Relaxed structures from a DFT study of Sb substituting for Si at the metastable form of the coincidence interface of tetragonal MoSi2(110) with O-terminated α-quartz SiO2(0001)

They can include metastable forms and reference structures, such as a clean host or a free molecule. Learned potentials proposed many of the starting structures, and made any amorphous part.

A periodic cell (Mo47O84SbSi128), relaxed in r2SCAN with the first 48 atoms held:
260
Lattice="13.5521 0 0 6.7438 11.755 0 -0.3492 -0.0214 22.9423" pbc="T T T"
Si 16.511 5.204 0.283
Si 14.201 8.97 0.311
Si 11.928 5.315 0.405
Si 16.348 10.415 0.366
Si 7.39 2.471 0.475
Si 7.372 5.053 0.524
Si 7.349 10.39 0.49
Si 11.913 10.464 0.505
Si 9.685 6.475 0.552
Si 2.932 2.704 0.697
Mo 14.153 3.912 0.733
Mo 16.514 7.814 0.707
Mo 9.684 11.626 0.666
Mo 9.665 3.846 0.772
Si 14.214 6.468 0.814
Mo 7.365 7.794 0.77
Mo 11.899 7.837 0.845
Mo 18.674 11.575 0.752
Mo 14.141 11.664 0.805
Si 5.2 1.276 0.875
Si 9.543 1.252 0.949
Mo 5.162 3.832 0.851
Si 5.188 6.374 0.884
Si 9.77 9.127 0.893
Si 18.676 9.068 0.992
Si 13.552 1.611 1.136
Si 11.629 4.915 20.429
Si 16.412 6.561 20.674
Si 6.897 3.696 20.789
Si 12.889 10.057 20.752
Si 10.749 0.169 20.889
Si 2.037 1.526 20.91
O 11.441 3.391 20.943
Si 7.869 8.209 20.998
O 2.691 5.187 21.535
O 13.506 8.804 21.571
O 2.252 0.127 21.681
O 7.321 2.45 21.734
O 11.479 5.898 21.707
O 16.265 7.817 21.652
O 6.627 4.956 21.784
O 17.121 10.687 21.896
O 12.354 11.065 21.929
O 11.217 1.247 22.045
O 7.086 9.258 22.014
O 1.825 2.641 22.101
O 8.364 7.029 22.054
Si 11.406 2.902 22.54
Mo 1.792 1.877 2.916
Si 8.565 3.199 2.939
Si 10.796 4.497 2.885
Si 15.303 4.524 2.926
Si 15.346 7.139 2.947
Si 13.053 8.448 2.942
Si 8.542 11.029 2.917
Si 13.061 11.013 2.928
Si 17.539 11.026 2.916
Si 8.524 0.546 3.035
Si 4.02 0.556 2.971
Mo 6.28 1.885 3.045
Mo 10.825 1.866 3.017
Si 4.041 3.224 2.996
Si 13.04 3.302 2.951
Si 6.294 4.475 2.961
Mo 8.545 5.82 2.973
Mo 13.066 5.835 2.99
Si 6.302 7.108 3.01
Si 10.812 7.125 2.969
Si 8.503 8.402 2.964
Mo 6.285 9.719 3.048
Mo 10.778 9.738 3.049
Mo 15.318 9.72 3.046
Si 13.061 0.464 3.094
Mo 4.028 5.825 3.051
Si 17.525 8.412 3.05
Si 5.178 1.24 5.216
Si 0.657 1.251 5.235
Si 9.704 1.254 5.228
Si 2.882 2.539 5.218
Si 11.927 2.551 5.239
Mo 14.191 3.842 5.222
Mo 9.681 3.853 5.238
Si 7.431 5.157 5.233
Si 11.928 5.163 5.229
Si 9.65 6.445 5.207
Si 14.166 6.463 5.209
Mo 11.924 7.764 5.247
Si 9.666 9.074 5.224
Si 14.19 9.086 5.223
Si 11.919 10.372 5.25
Si 16.419 10.372 5.239
Mo 9.638 11.701 5.236
Si 7.423 2.547 5.256
Mo 5.154 3.853 5.271
Si 2.895 5.162 5.269
Si 5.138 6.451 5.253
Mo 7.406 7.758 5.276
Mo 16.436 7.766 5.293
Si 5.152 9.073 5.261
Si 7.402 10.361 5.263
Mo 14.173 11.685 5.267
Mo 18.689 11.683 5.267
Si 4.018 0.571 7.447
Si 8.555 0.609 7.481
Si 13.035 0.596 7.509
Mo 1.75 1.893 7.481
Mo 6.301 1.883 7.504
Mo 10.793 1.911 7.48
Si 4.037 3.196 7.493
Si 8.57 3.205 7.539
Si 13.042 3.192 7.539
Si 6.275 4.5 7.544
Si 15.294 4.483 7.512
Mo 4.011 5.818 7.543
Mo 8.554 5.795 7.522
Mo 13.054 5.797 7.501
Si 10.804 7.111 7.46
Si 15.296 7.135 7.492
Si 8.533 8.408 7.517
Si 13.072 8.435 7.51
Si 17.573 8.415 7.539
Mo 6.267 9.71 7.498
Mo 10.78 9.719 7.481
Si 8.507 11.024 7.503
Si 13.032 11.033 7.513
Si 17.565 11.056 7.517
Si 10.81 4.476 7.558
Si 6.296 7.109 7.562
Mo 15.275 9.734 7.558
Mo 11.937 0.021 9.677
Si 5.09 1.228 9.662
Si 0.579 1.258 9.712
Si 2.898 2.432 9.675
Mo 5.129 3.767 9.658
Si 2.832 5.121 9.703
Si 9.728 6.446 9.713
Si 14.183 6.483 9.703
Mo 11.991 7.791 9.705
Si 11.832 10.385 9.744
Si 16.378 10.503 9.709
Mo 9.572 11.66 9.674
Mo 14.09 11.706 9.73
Si 9.761 1.297 9.751
Si 7.36 2.56 9.791
Mo 9.744 3.847 9.808
Mo 14.255 3.812 9.813
Si 7.545 5.076 9.774
Si 12.031 5.077 9.79
Mo 7.491 7.743 9.768
Mo 16.344 7.885 9.751
Si 9.707 9.046 9.768
Si 5.18 9.248 9.79
Si 7.348 10.346 9.763
Sb 5.068 6.425 10.25
Mo 14.157 9.144 10.411
Mo 11.92 2.478 10.841
Si 6.692 0.561 11.942
Si 15.525 3.875 11.916
Si 8.868 11.343 11.923
O 9.996 3.645 11.974
Si 7.665 6.799 12.005
Si 12.294 7.604 12.05
Si 16.637 8.708 11.969
O 3.418 3.174 12.387
O 5.323 1.24 12.545
O 0.764 0.015 12.722
O 12.446 1.981 12.661
O 15.517 9.662 12.729
O 8.704 5.832 12.801
O 13.494 6.897 12.888
O 17.969 8.76 12.912
O 9.537 10.212 12.861
O 6.325 6.775 12.995
O 15.21 4.845 13.179
O 11.245 8.111 13.174
O 7.606 0.277 13.265
Si 9.377 4.4 13.257
Si 4.427 2.332 13.368
Si 13.315 0.979 13.584
Si 5.443 7.864 13.814
Si 14.29 5.949 13.927
Si 10.342 9.258 13.863
Si 15.118 10.751 13.901
O 5.494 3.306 14.089
O 8.18 3.571 14.053
O 10.568 4.761 14.308
O 3.451 1.533 14.386
O 12.301 0.071 14.473
O 6.526 8.85 14.496
O 14.33 1.783 14.578
O 16.445 11.253 14.635
O 15.33 6.886 14.744
O 9.227 8.481 14.72
O 11.354 10.219 14.669
O 13.192 5.195 14.823
O 4.484 7.087 14.849
O 14.054 10.012 14.857
Si 6.848 3.477 14.992
Si 2.183 1.771 15.386
Si 11.694 5.031 15.428
Si 7.807 8.643 15.475
Si 17.778 11.666 15.462
Si 12.642 10.157 15.647
Si 16.652 6.991 15.685
O 6.649 4.845 15.832
O 6.916 2.216 16.024
O 2.348 3.225 16.044
O 10.75 1.309 16.223
O 11.338 6.411 16.208
O 7.588 7.295 16.297
O 11.776 3.767 16.429
O 7.89 9.946 16.39
O 2.234 0.602 16.5
O 12.488 8.841 16.546
O 18.056 10.478 16.532
O 12.634 11.536 16.466
O 3.236 5.664 16.572
O 16.484 8.329 16.574
Si 7.176 5.888 16.946
Si 6.474 1.124 17.145
Si 11.189 2.497 17.232
Si 2.575 4.332 17.191
Si 11.877 7.523 17.252
Si 8.434 11.098 17.359
Si 17.264 9.424 17.485
O 8.513 5.261 17.597
O 14.683 4.725 17.797
O 7.813 0.693 17.96
O 9.878 3.003 18.038
O 5.994 6.211 18.002
O 5.287 1.694 18.093
O 13.118 6.909 18.072
O 10.613 8.015 18.147
O 12.342 1.927 18.219
O 7.158 11.552 18.223
O 3.604 3.754 18.277
O 16.144 10.259 18.319
O 9.629 10.507 18.28
O 4.808 8.635 18.387
Si 9.247 4.344 18.697
Si 14.059 5.827 18.81
Si 15.226 11.413 19.01
Si 13.134 0.84 19.118
Si 4.432 2.645 19.1
Si 5.45 7.299 19.08
Si 10.243 9.261 19.122
O 10.468 5.208 19.333
O 15.281 6.6 19.508
O 8.123 3.953 19.778
O 13.115 5.027 19.832
O 11.619 9.693 19.831
O 14.025 10.74 19.839
O 9.464 0.521 19.986
O 3.344 1.823 19.982
O 5.509 3.396 20.028
O 4.324 6.582 19.965
O 6.755 7.714 19.955
O 18.791 11.712 19.953
O 0.656 1.589 20.062
O 9.138 8.798 20.216

A periodic cell (Mo47O84SbSi128), relaxed in r2SCAN with the first 48 atoms held:
260
Lattice="13.5521 0 0 6.7438 11.755 0 -0.3492 -0.0214 22.9423" pbc="T T T"
Si 16.511 5.204 0.283
Si 14.201 8.97 0.311
Si 11.928 5.315 0.405
Si 16.348 10.415 0.366
Si 7.39 2.471 0.475
Si 7.372 5.053 0.524
Si 7.349 10.39 0.49
Si 11.913 10.464 0.505
Si 9.685 6.475 0.552
Si 2.932 2.704 0.697
Mo 14.153 3.912 0.733
Mo 16.514 7.814 0.707
Mo 9.684 11.626 0.666
Mo 9.665 3.846 0.772
Si 14.214 6.468 0.814
Mo 7.365 7.794 0.77
Mo 11.899 7.837 0.845
Mo 18.674 11.575 0.752
Mo 14.141 11.664 0.805
Si 5.2 1.276 0.875
Si 9.543 1.252 0.949
Mo 5.162 3.832 0.851
Si 5.188 6.374 0.884
Si 9.77 9.127 0.893
Si 18.676 9.068 0.992
Si 13.552 1.611 1.136
Si 11.629 4.915 20.429
Si 16.412 6.561 20.674
Si 6.897 3.696 20.789
Si 12.889 10.057 20.752
Si 10.749 0.169 20.889
Si 2.037 1.526 20.91
O 11.441 3.391 20.943
Si 7.869 8.209 20.998
O 2.691 5.187 21.535
O 13.506 8.804 21.571
O 2.252 0.127 21.681
O 7.321 2.45 21.734
O 11.479 5.898 21.707
O 16.265 7.817 21.652
O 6.627 4.956 21.784
O 17.121 10.687 21.896
O 12.354 11.065 21.929
O 11.217 1.247 22.045
O 7.086 9.258 22.014
O 1.825 2.641 22.101
O 8.364 7.029 22.054
Si 11.406 2.902 22.54
Mo 1.794 1.876 2.916
Si 8.571 3.197 2.945
Si 10.8 4.493 2.889
Si 15.301 4.52 2.923
Si 15.346 7.138 2.945
Si 13.055 8.445 2.941
Si 8.546 11.029 2.916
Si 13.065 11.013 2.928
Si 17.541 11.027 2.917
Si 8.529 0.547 3.041
Si 4.024 0.555 2.971
Mo 6.286 1.883 3.045
Mo 10.827 1.866 3.028
Si 4.044 3.22 2.992
Si 13.04 3.297 2.958
Si 6.299 4.472 2.956
Mo 4.029 5.822 3.041
Mo 8.552 5.816 2.973
Mo 13.067 5.832 2.993
Si 6.306 7.106 3.001
Si 10.816 7.122 2.97
Si 8.509 8.401 2.959
Si 17.526 8.413 3.044
Mo 6.29 9.722 3.044
Mo 10.783 9.737 3.048
Mo 15.319 9.723 3.044
Si 13.063 0.466 3.095
Si 5.184 1.238 5.213
Si 0.663 1.251 5.239
Si 9.713 1.252 5.249
Si 2.887 2.537 5.214
Mo 14.195 3.838 5.228
Si 2.894 5.157 5.246
Si 7.441 5.154 5.223
Si 11.935 5.156 5.24
Si 5.143 6.45 5.228
Si 9.658 6.44 5.209
Si 14.17 6.457 5.209
Si 5.16 9.071 5.246
Si 9.675 9.072 5.219
Si 14.193 9.082 5.216
Si 16.424 10.372 5.241
Mo 9.645 11.701 5.237
Si 7.434 2.545 5.266
Si 11.929 2.546 5.276
Mo 5.163 3.848 5.257
Mo 9.688 3.847 5.257
Mo 7.416 7.755 5.256
Mo 11.931 7.759 5.252
Mo 16.438 7.766 5.278
Si 7.41 10.359 5.259
Si 11.925 10.371 5.252
Mo 14.18 11.686 5.278
Mo 18.693 11.683 5.272
Si 4.031 0.574 7.45
Si 8.562 0.599 7.504
Si 13.053 0.577 7.509
Mo 1.769 1.895 7.488
Mo 6.303 1.887 7.509
Mo 10.809 1.905 7.529
Si 4.042 3.208 7.48
Si 6.288 4.495 7.505
Si 15.323 4.492 7.513
Mo 4.016 5.816 7.493
Mo 8.551 5.799 7.521
Mo 13.069 5.789 7.518
Si 6.289 7.102 7.507
Si 10.811 7.109 7.464
Si 15.31 7.129 7.484
Si 8.541 8.405 7.498
Si 13.08 8.428 7.515
Si 17.577 8.416 7.508
Mo 6.282 9.692 7.479
Mo 10.786 9.716 7.482
Mo 15.28 9.719 7.545
Si 8.523 11.019 7.501
Si 13.041 11.03 7.512
Si 17.583 11.049 7.518
Si 8.591 3.201 7.584
Si 13.053 3.182 7.559
Si 10.804 4.476 7.591
Mo 5.125 3.86 9.627
Si 0.63 1.174 9.694
Si 5.094 1.26 9.673
Si 2.929 2.453 9.675
Si 5.123 6.455 9.745
Si 9.693 6.493 9.724
Si 14.218 6.495 9.695
Mo 7.44 7.727 9.71
Mo 12.002 7.784 9.709
Mo 16.42 7.825 9.734
Si 9.707 9.043 9.747
Si 16.433 10.369 9.65
Mo 18.766 11.62 9.66
Mo 9.599 11.654 9.68
Si 7.283 2.618 9.771
Mo 14.288 3.796 9.819
Si 12.021 5.11 9.788
Si 2.978 5.234 9.792
Si 7.43 5.152 9.769
Si 5.217 9.075 9.779
Si 7.372 10.302 9.755
Si 11.843 10.378 9.75
Mo 14.076 11.685 9.754
Mo 9.678 3.98 9.893
Sb 9.826 1.249 10.318
Mo 14.168 9.149 10.445
Mo 12.275 2.531 10.83
Si 15.552 3.905 11.903
Si 8.914 11.311 11.934
Si 6.649 0.522 11.96
O 9.733 3.933 11.973
Si 7.457 6.848 11.96
Si 16.629 8.677 11.959
Si 12.299 7.592 12.052
O 3.392 3.149 12.409
O 5.306 1.243 12.562
O 12.629 2.021 12.646
O 15.437 9.619 12.668
O 6.035 6.767 12.807
O 9.543 10.117 12.827
O 7.574 11.738 12.776
O 8.478 6.033 12.939
O 13.534 6.913 12.862
O 17.901 8.869 12.968
O 15.194 4.832 13.187
O 11.247 8.04 13.201
O 7.551 0.228 13.288
Si 9.199 4.6 13.314
Si 4.398 2.315 13.391
Si 13.377 0.953 13.613
Si 5.359 7.872 13.777
Si 14.263 5.935 13.923
Si 10.364 9.219 13.866
Si 15.094 10.698 13.878
O 5.426 3.309 14.134
O 8.087 3.665 14.099
O 10.446 4.887 14.322
O 12.273 0.078 14.418
O 3.435 1.488 14.398
O 6.577 8.736 14.406
O 11.4 10.213 14.606
O 16.441 11.218 14.566
O 14.327 1.733 14.672
O 13.11 5.184 14.75
O 15.277 6.846 14.797
O 9.277 8.495 14.799
O 4.43 7.13 14.86
O 14.076 9.959 14.883
Si 6.771 3.514 15.037
Si 2.202 1.741 15.433
Si 11.629 5.044 15.404
Si 17.758 11.636 15.418
Si 7.809 8.626 15.461
Si 12.647 10.15 15.636
Si 16.614 6.983 15.711
O 6.561 4.881 15.87
O 6.887 2.248 16.054
O 2.379 3.206 16.062
O 10.726 1.26 16.214
O 11.342 6.398 16.244
O 11.714 3.732 16.344
O 7.589 7.309 16.334
O 7.812 9.974 16.327
O 12.644 11.543 16.432
O 2.27 0.58 16.549
O 18.038 10.431 16.47
O 3.249 5.654 16.584
O 16.433 8.309 16.616
O 12.435 8.857 16.555
Si 7.16 5.899 16.969
Si 6.46 1.124 17.148
Si 11.171 2.472 17.197
Si 2.583 4.325 17.202
Si 11.882 7.519 17.271
Si 8.407 11.064 17.347
Si 17.248 9.42 17.474
O 8.499 5.236 17.583
O 14.681 4.719 17.787
O 7.797 0.698 17.966
O 9.877 2.988 18.026
O 5.991 6.219 18.034
O 5.264 1.67 18.098
O 13.154 6.929 18.059
O 12.346 1.925 18.178
O 10.63 7.969 18.199
O 9.592 10.427 18.245
O 7.144 11.535 18.22
O 3.601 3.756 18.301
O 16.155 10.289 18.305
O 4.799 8.645 18.383
Si 9.245 4.329 18.689
Si 14.066 5.827 18.801
Si 15.224 11.422 19.012
Si 13.132 0.847 19.101
Si 4.431 2.637 19.108
Si 5.443 7.319 19.09
Si 10.245 9.236 19.132
O 10.465 5.192 19.328
O 15.293 6.59 19.5
O 8.124 3.946 19.776
O 13.109 5.037 19.819
O 11.616 9.714 19.823
O 14.031 10.732 19.838
O 6.755 7.74 19.949
O 18.785 11.729 19.943
O 9.458 0.526 19.994
O 0.662 1.59 20.044
O 3.348 1.815 19.992
O 5.514 3.388 20.025
O 4.329 6.596 19.981
O 9.152 8.793 20.242

A periodic cell (Mo47O84SbSi128), relaxed in r2SCAN with the first 48 atoms held:
260
Lattice="13.5521 0 0 6.7438 11.755 0 -0.3492 -0.0214 22.9423" pbc="T T T"
Si 16.511 5.204 0.283
Si 14.201 8.97 0.311
Si 11.928 5.315 0.405
Si 16.348 10.415 0.366
Si 7.39 2.471 0.475
Si 7.372 5.053 0.524
Si 7.349 10.39 0.49
Si 11.913 10.464 0.505
Si 9.685 6.475 0.552
Si 2.932 2.704 0.697
Mo 14.153 3.912 0.733
Mo 16.514 7.814 0.707
Mo 9.684 11.626 0.666
Mo 9.665 3.846 0.772
Si 14.214 6.468 0.814
Mo 7.365 7.794 0.77
Mo 11.899 7.837 0.845
Mo 18.674 11.575 0.752
Mo 14.141 11.664 0.805
Si 5.2 1.276 0.875
Si 9.543 1.252 0.949
Mo 5.162 3.832 0.851
Si 5.188 6.374 0.884
Si 9.77 9.127 0.893
Si 18.676 9.068 0.992
Si 13.552 1.611 1.136
Si 11.629 4.915 20.429
Si 16.412 6.561 20.674
Si 6.897 3.696 20.789
Si 12.889 10.057 20.752
Si 10.749 0.169 20.889
Si 2.037 1.526 20.91
O 11.441 3.391 20.943
Si 7.869 8.209 20.998
O 2.691 5.187 21.535
O 13.506 8.804 21.571
O 2.252 0.127 21.681
O 7.321 2.45 21.734
O 11.479 5.898 21.707
O 16.265 7.817 21.652
O 6.627 4.956 21.784
O 17.121 10.687 21.896
O 12.354 11.065 21.929
O 11.217 1.247 22.045
O 7.086 9.258 22.014
O 1.825 2.641 22.101
O 8.364 7.029 22.054
Si 11.406 2.902 22.54
Mo 1.795 1.88 2.914
Si 8.57 3.202 2.939
Si 10.801 4.501 2.885
Si 15.305 4.527 2.922
Si 15.348 7.144 2.946
Si 13.057 8.45 2.942
Si 8.545 11.032 2.918
Si 13.065 11.015 2.928
Si 17.543 11.03 2.92
Si 8.528 0.549 3.035
Si 4.024 0.559 2.967
Mo 6.285 1.888 3.041
Mo 10.83 1.869 3.016
Si 4.044 3.226 2.993
Si 13.044 3.305 2.954
Si 6.298 4.479 2.955
Mo 4.032 5.83 3.046
Mo 8.55 5.825 2.972
Mo 13.07 5.839 2.992
Si 6.306 7.112 3.007
Si 10.817 7.128 2.971
Si 8.508 8.407 2.963
Mo 6.29 9.724 3.049
Mo 10.782 9.742 3.048
Mo 15.322 9.725 3.046
Si 13.065 0.467 3.096
Si 17.528 8.417 3.05
Si 5.186 1.246 5.211
Si 0.664 1.26 5.237
Si 9.712 1.259 5.23
Si 2.889 2.547 5.213
Si 7.432 2.553 5.249
Si 11.935 2.557 5.242
Mo 14.198 3.848 5.223
Mo 9.689 3.86 5.236
Si 2.896 5.167 5.25
Si 7.441 5.165 5.222
Si 11.937 5.168 5.234
Si 5.146 6.461 5.243
Si 9.659 6.451 5.212
Si 14.172 6.467 5.214
Si 9.676 9.079 5.223
Si 14.197 9.09 5.223
Si 16.425 10.38 5.245
Mo 9.647 11.709 5.234
Mo 5.163 3.857 5.256
Mo 7.412 7.769 5.273
Mo 11.932 7.769 5.25
Mo 16.441 7.776 5.292
Si 5.16 9.083 5.262
Si 7.403 10.364 5.276
Si 11.927 10.377 5.25
Mo 14.18 11.69 5.267
Mo 18.697 11.688 5.273
Si 4.038 0.588 7.445
Si 8.563 0.615 7.479
Si 13.045 0.614 7.519
Mo 1.77 1.909 7.48
Mo 6.309 1.897 7.497
Mo 10.796 1.923 7.477
Si 4.045 3.214 7.475
Si 8.579 3.216 7.534
Si 13.06 3.207 7.543
Si 6.291 4.506 7.505
Si 15.323 4.503 7.536
Mo 4.025 5.825 7.501
Mo 8.559 5.802 7.519
Mo 13.066 5.802 7.51
Si 6.294 7.124 7.548
Si 10.819 7.114 7.468
Si 15.312 7.136 7.497
Si 8.551 8.407 7.519
Si 13.084 8.44 7.513
Si 17.569 8.425 7.533
Mo 6.283 9.715 7.526
Mo 10.793 9.728 7.482
Si 8.54 11.05 7.468
Si 13.042 11.045 7.514
Si 17.583 11.058 7.536
Si 10.817 4.485 7.573
Mo 15.281 9.736 7.567
Mo 5.145 3.829 9.623
Si 7.497 10.407 9.649
Mo 11.945 0.099 9.694
Si 0.611 1.3 9.713
Si 5.11 1.27 9.664
Si 9.754 1.336 9.744
Si 2.928 2.478 9.669
Si 9.729 6.448 9.725
Si 14.21 6.483 9.704
Mo 12.01 7.8 9.712
Si 16.342 10.541 9.7
Mo 9.607 11.684 9.676
Mo 14.091 11.728 9.737
Si 7.365 2.587 9.775
Mo 14.302 3.846 9.813
Mo 9.725 3.872 9.818
Si 7.472 5.105 9.767
Si 12.047 5.07 9.809
Si 2.961 5.204 9.777
Si 5.128 6.35 9.76
Mo 7.504 7.695 9.753
Mo 16.387 7.824 9.76
Si 9.738 9.04 9.77
Si 11.853 10.394 9.75
Sb 5.265 9.187 10.264
Mo 14.18 9.152 10.422
Mo 11.954 2.446 10.831
Si 6.673 0.557 11.95
Si 15.505 3.877 11.929
Si 8.891 11.351 11.927
O 9.904 3.689 11.974
Si 7.536 6.753 11.976
Si 16.513 8.568 12.048
Si 12.285 7.579 12.053
O 3.39 3.167 12.401
O 5.308 1.252 12.54
O 0.767 0 12.711
O 12.466 1.99 12.662
O 15.383 9.598 12.706
O 8.552 5.824 12.847
O 9.533 10.182 12.84
O 6.131 6.723 12.864
O 13.497 6.896 12.894
O 17.764 8.666 13.102
O 15.174 4.812 13.212
O 11.228 8.074 13.176
O 7.544 0.226 13.288
Si 9.294 4.414 13.269
Si 4.399 2.321 13.376
Si 13.306 0.953 13.574
Si 5.355 7.755 13.84
Si 14.263 5.932 13.943
Si 10.324 9.229 13.855
Si 15.066 10.697 13.903
O 5.452 3.294 14.118
O 8.141 3.537 14.075
O 10.501 4.791 14.302
O 12.268 0.039 14.43
O 3.424 1.5 14.379
O 6.497 8.723 14.456
O 14.304 1.736 14.598
O 16.422 11.194 14.59
O 9.202 8.463 14.713
O 11.338 10.188 14.665
O 13.142 5.198 14.823
O 15.322 6.855 14.756
O 4.499 6.95 14.938
O 14.033 9.969 14.899
Si 6.811 3.454 15.013
Si 2.163 1.73 15.39
Si 11.64 5.015 15.419
Si 17.749 11.624 15.426
Si 7.774 8.601 15.455
Si 16.631 6.938 15.722
Si 12.609 10.124 15.665
O 6.629 4.827 15.847
O 6.879 2.19 16.038
O 2.325 3.183 16.053
O 10.719 1.261 16.203
O 11.295 6.376 16.235
O 7.593 7.274 16.32
O 7.819 9.934 16.338
O 11.732 3.722 16.382
O 2.226 0.557 16.497
O 18.04 10.441 16.497
O 12.603 11.505 16.479
O 3.167 5.631 16.634
O 16.474 8.298 16.578
O 12.439 8.812 16.564
Si 7.175 5.863 16.958
Si 6.464 1.086 17.155
Si 11.172 2.452 17.206
Si 2.547 4.271 17.217
Si 11.866 7.477 17.27
Si 8.409 11.045 17.335
Si 17.263 9.398 17.474
O 8.514 5.223 17.59
O 14.661 4.637 17.85
O 7.82 0.654 17.939
O 9.88 2.967 18.041
O 6 6.183 18.023
O 13.14 6.861 18.038
O 5.298 1.645 18.131
O 12.345 1.887 18.177
O 10.63 7.95 18.21
O 9.613 10.424 18.223
O 7.16 11.509 18.234
O 3.608 3.701 18.272
O 16.157 10.237 18.321
O 4.818 8.616 18.369
Si 9.254 4.315 18.694
Si 14.067 5.796 18.816
Si 15.235 11.392 19.005
Si 13.14 0.823 19.105
Si 4.444 2.617 19.114
Si 5.455 7.289 19.082
Si 10.248 9.233 19.127
O 10.478 5.186 19.318
O 15.294 6.584 19.492
O 8.133 3.943 19.785
O 11.616 9.71 19.823
O 14.033 10.729 19.84
O 13.122 5.038 19.863
O 6.762 7.717 19.948
O 9.467 0.511 19.977
O 0.668 1.585 20.038
O 3.36 1.808 20.006
O 5.514 3.399 20.022
O 4.33 6.586 19.976
O 18.795 11.714 19.958
O 9.144 8.805 20.234
